{"compound": "H-terminated GaN(0001)", "system": "reaction InCH3(g) + H* → InH(CH3)* (insertion in a surface bond) at a surface Ga atom, H on 3 of every 4 surface atoms, 1.05 nm² slab cell", "method": "HSE06-D3(BJ)//r2SCAN+rVV10", "remark": "not checked against measurements", "adsorption energy before reaction (negative if bound) [eV]": -2.42}
{"compound": "aqueous-phase H2O2 oxidation of the Si(OH)2F-SiH3 cluster model of Si at its Si-Si bond", "system": "3 extra explicit H2O, [etchant] = 1 M, multistep oxidation pathway", "method": "LC-ωPBE-D3(BJ)/SMD//B3LYP-D4", "remark": "this method missed its lab check; the change with temperature is unreliable", "log10 of the Eyring rate per bond in s⁻¹ (80 °C, 1 mol/L of etchant)": -3.9}
{"compound": "β-Si3N4", "space_group": "P63/m", "system": "Pd on Si's site, net spin 1 μB at charge -3 and 0 μB at charge -4", "method": "HISS", "remark": "an unsure charge correction; such values missed their lab check", "relaxation energy (charge -3, from the geometry of charge -4) [eV]": 1.37, "Huang Rhys factor (charge -3, from the geometry of charge -4)": 55, "effective phonon energy (charge -3, along the -3/-4 configuration coordinate) [meV]": 22, "relaxation energy (charge -4, from the geometry of charge -3) [eV]": 1.63, "Huang Rhys factor (charge -4, from the geometry of charge -3)": 41, "effective phonon energy (charge -4, along the -3/-4 configuration coordinate) [meV]": 36}
{"compound": "parallel bilayer of MgCl2 on H-MoTe2 in AbA BcA stacking", "system": "stacking listed bottom to top, anions in uppercase, layers strained to a common in-plane lattice constant", "method": "r2SCAN+rVV10", "remark": "not checked against measurements", "valence band maximum relative to the vacuum above (at K) [eV]": -4.947, "share of the valence band maximum on layer 1 from the bottom [%]": 100, "share of the valence band maximum on layer 2 from the bottom [%]": 0.00, "conduction band minimum relative to the vacuum above (at K) [eV]": -3.819, "share of the conduction band minimum on layer 1 from the bottom [%]": 100, "share of the conduction band minimum on layer 2 from the bottom [%]": 0.00}